Calculated properties

crystal & symmetry & case & method & remark & result \\
\hline
sinoite (Si2N2O) & - & Cr atom occupying a Si lattice site (CrSi), charge +1, spin 1/2, about C1 symmetry, nucleus: Si with 1 O at 1.61 Å and 3 N at 1.70 to 1.77 Å, 3.0 Å from the atom with the most spin & DD-PBE0 on HSE06 geometries & - & Voronoi atomic spin population ρ 0.007 electrons \\
HfO2 & Pca2_1 & Zr–Ti defect pair (ZrHf–TiHf), charge -2, spin 1, about C1 symmetry, nucleus: Hf with 7 O at 2.06 to 2.23 Å, 3.38 Å from the atom with the most spin & HSE06 & the electron may be partly the host's own & Voronoi atomic spin population ρ 0.009 electrons; atomic d spin population ρd (PAW sphere) 0.008 electrons \\